{"compound": "MFM capacitor at 0 V (ferroelectric: tetragonal P4mm PbTiO₃ (001), both electrodes: Pt (001))", "system": "17 cation planes thick, ending in PbO, fcc Pt strained to fit the film, abrupt single-domain model", "method": "r2SCAN+rVV10", "remark": "this method missed its lab check; includes any change in the interface's bonding", "change in the electron barrier on polarization switching (pointing away from the electrode minus toward it) [eV]": 0.40, "change in the electron barrier on polarization switching (pointing away from the electrode minus toward it, scaled to a thick film) [eV]": 0.42, "effective screening length [Å]": 0.020}
{"compound": "MFM capacitor at 0 V (ferroelectric: tetragonal P4mm PbTiO₃ (001), both electrodes: V (001))", "system": "16 cation planes thick, ending in TiO2 below and PbO above, bcc V strained to fit the film, abrupt single-domain model, at the bottom electrode", "method": "r2SCAN+rVV10", "remark": "this method missed its lab check; the electrode is strained by up to 7.9%; carriers spilled into the film in r2SCAN+rVV10, so barriers and fields reflect a pinned band edge, not the interface; sensitive to the k-mesh; includes any change in the interface's bonding", "change in the electron barrier on polarization switching (pointing away from the electrode minus toward it) [eV]": 0.22, "change in the electron barrier on polarization switching (pointing away from the electrode minus toward it, scaled to a thick film) [eV]": 0.22, "effective screening length [Å]": 0.011}